We ran r2SCAN on Au6PdMg [#187] and found that its L* value is 83, its CIELAB a* is 1, its CIELAB b* is 7 and its chroma in the CIE L*a*b* colour space is 7.
When Sc3GeTe2 [#15] is calculated with r2SCAN, the L* value is 69, the CIELAB a* is -1, the CIELAB b* is 0.00 and the chroma in the CIE L*a*b* colour space is 1.
When Zn11RuHf [#12] is calculated with r2SCAN, the L* value is 79, the CIELAB a* is 2, the CIELAB b* is 2 and the chroma in the CIE L*a*b* colour space is 2.
When Ag4LaSr3 [#123] is calculated with r2SCAN, the L* value is 72, the CIELAB a* is 0.00, the CIELAB b* is -1 and the chroma in the CIE L*a*b* colour space is 1.
We ran r2SCAN on Co2TiIn [Fm-3m] and found that its L* value is 76, its CIELAB a* is 2, its CIELAB b* is -4 and its chroma in the CIE L*a*b* colour space is 5.
When Ta2W [I4/mmm] is calculated with r2SCAN, the L* value is 76, the CIELAB a* is 1, the CIELAB b* is 1 and the chroma in the CIE L*a*b* colour space is 1.
We ran r2SCAN on GaSrTeO5 [#15] and found that its L* value is 37, its CIELAB a* is -1, its CIELAB b* is -10 and its chroma in the CIE L*a*b* colour space is 10.
We ran r2SCAN on CuPd6As [#139] and found that its L* value is 81, its CIELAB a* is 0.00, its CIELAB b* is 4 and its chroma in the CIE L*a*b* colour space is 4.
We ran r2SCAN on Zn3Sr [#62] and found that its L* value is 85, its CIELAB a* is -1, its CIELAB b* is 5 and its chroma in the CIE L*a*b* colour space is 5.
When Mg8InAl2 [Imm2] is calculated with r2SCAN, the L* value is 93, the CIELAB a* is -1, the CIELAB b* is -1 and the chroma in the CIE L*a*b* colour space is 1.
We ran r2SCAN on Ti5NbFe4 [P4/mmm] and found that its L* value is 81, its CIELAB a* is 0.00, its CIELAB b* is 0.00 and its chroma in the CIE L*a*b* colour space is 0.00.
We ran r2SCAN on Pd8Al2S [C2/m] and found that its L* value is 77, its CIELAB a* is 0.00, its CIELAB b* is 4 and its chroma in the CIE L*a*b* colour space is 4.
When WTi [#129] is calculated with r2SCAN, the L* value is 79, the CIELAB a* is 0.00, the CIELAB b* is 4 and the chroma in the CIE L*a*b* colour space is 4.
When Bi2In3La [#15] is calculated with r2SCAN+rVV10, the L* value is 86, the CIELAB a* is 1, the CIELAB b* is 3 and the chroma in the CIE L*a*b* colour space is 3.
When Pb3RuLa5 [#193] is calculated with r2SCAN, the L* value is 76, the CIELAB a* is 1, the CIELAB b* is 0.00 and the chroma in the CIE L*a*b* colour space is 1.
When ZnAgCa3 [#11] is calculated with r2SCAN, the L* value is 89, the CIELAB a* is -2, the CIELAB b* is 7 and the chroma in the CIE L*a*b* colour space is 7.
When Zr3ScSb2 [#107] is calculated with r2SCAN, the L* value is 74, the CIELAB a* is 3, the CIELAB b* is 8 and the chroma in the CIE L*a*b* colour space is 8.
When CuPt2Ca2 [#71] is calculated with r2SCAN, the L* value is 71, the CIELAB a* is 1, the CIELAB b* is 1 and the chroma in the CIE L*a*b* colour space is 1.
When Al4Ir2RhCa [#166] is calculated with r2SCAN, the L* value is 79, the CIELAB a* is -4, the CIELAB b* is 8 and the chroma in the CIE L*a*b* colour space is 9.
When Y2MgSe [R-3m] is calculated with r2SCAN+rVV10, the L* value is 75, the CIELAB a* is 1, the CIELAB b* is 2 and the chroma in the CIE L*a*b* colour space is 2.
We ran r2SCAN on Al6PdY [#123] and found that its L* value is 81, its CIELAB a* is 1, its CIELAB b* is -1 and its chroma in the CIE L*a*b* colour space is 2.
We ran r2SCAN on PdCa4Ge3 [#25] and found that its L* value is 74, its CIELAB a* is -5, its CIELAB b* is 2 and its chroma in the CIE L*a*b* colour space is 5.
We ran r2SCAN on Ag2LaBa [#11] and found that its L* value is 76, its CIELAB a* is 2, its CIELAB b* is 4 and its chroma in the CIE L*a*b* colour space is 4.
When Ca2N2Br [#15] is calculated with r2SCAN, the L* value is 43, the CIELAB a* is 20, the CIELAB b* is -8 and the chroma in the CIE L*a*b* colour space is 21.
When SnIn2La3 [#164] is calculated with r2SCAN, the L* value is 81, the CIELAB a* is 3, the CIELAB b* is 3 and the chroma in the CIE L*a*b* colour space is 4.
When TiNb2B2 [P4/mbm] is calculated with r2SCAN, the L* value is 79, the CIELAB a* is 0.00, the CIELAB b* is 5 and the chroma in the CIE L*a*b* colour space is 5.
We ran r2SCAN on Zn2Au2YLa2Si4 [#71] and found that its L* value is 74, its CIELAB a* is 1, its CIELAB b* is -2 and its chroma in the CIE L*a*b* colour space is 2.
We ran r2SCAN on In3Rh5 [#65] and found that its L* value is 80, its CIELAB a* is 3, its CIELAB b* is 3 and its chroma in the CIE L*a*b* colour space is 4.
We ran r2SCAN+rVV10 on Au2SrSb2 [#129] and found that its L* value is 76, its CIELAB a* is -3, its CIELAB b* is 3 and its chroma in the CIE L*a*b* colour space is 4.
When Sn4IrRh3Sr2 [#115] is calculated with r2SCAN, the L* value is 78, the CIELAB a* is -1, the CIELAB b* is 8 and the chroma in the CIE L*a*b* colour space is 8.
When In4Ca3Ge2 [#189] is calculated with r2SCAN, the L* value is 83, the CIELAB a* is -1, the CIELAB b* is 1 and the chroma in the CIE L*a*b* colour space is 1.
When Pd2RuNb [#123] is calculated with r2SCAN, the L* value is 85, the CIELAB a* is 1, the CIELAB b* is 1 and the chroma in the CIE L*a*b* colour space is 1.